Calculated properties

[r²SCAN molecular dynamics] gallium phosphide in F-43m, #216, phosphorus recoil atom, PKA bonded to 4 Ga, 144-atom supercell, T = 0 K, recoil about 3° off [-1-1-1] and 3° from the direction to a bonded neighbor, impact parameter 0.1 Å with the Ga atom 2.4 Å ahead, single trajectory at a PKA energy of 14.3 eV (remark: the pseudopotentials are a few % off in the closest collision): time at which the potential energy reaches its maximum = 183.0 fs, recoil atom displacement at peak potential energy = 0.96 angstrom, Ga–Ga distance of closest approach in the simulation cell = 2.47 angstrom, minimum Ga–P distance reached in the cell = 1.57 angstrom, P–P distance of closest approach in the simulation cell = 2.62 angstrom
[r²SCAN molecular dynamics] IGZO, oxygen recoil atom, layered, Ga/Zn-ordered, axes b < a < c, PKA bonded to 1 Ga and 3 In, 182-atom supercell, 0 K, recoil ~3° off [-100], 28° from the closest bond direction, impact parameter 1.1 Å to the In atom 2.0 Å ahead, single trajectory, recoil energy 22.6 eV (remark: may be off, as a trajectory didn't conserve energy well): time at which the potential energy reaches its maximum = 122.2 fs, recoil atom displacement at peak potential energy = 2.52 angstrom, Ga–Ga distance of closest approach in the simulation cell = 2.69 angstrom, minimum Ga–In distance reached in the cell = 2.88 angstrom, minimum Ga–O distance reached in the cell = 1.46 angstrom, minimum Ga–Zn distance reached in the cell = 2.76 angstrom
[r²SCAN molecular dynamics] antimony telluride, antimony recoil atom, tetradymite, 6 Te neighbours, 140 atoms, 0 K, r2SCAN+rVV10 lattice, kick ~3° from a bond line, directed toward the bonded atom, 3° off the nearest bond, θ = 54° from c, impact parameter 0.1 Å at the Te atom 3.0 Å downstream, one simulation after a 14.3 eV kick: time at which the potential energy reaches its maximum = 255.3 fs, recoil atom displacement at peak potential energy = 0.14 angstrom, Sb–Sb distance of closest approach in the simulation cell = 3.20 angstrom, minimum Sb–Te distance reached in the cell = 2.00 angstrom, Te–Te distance of closest approach in the simulation cell = 2.13 angstrom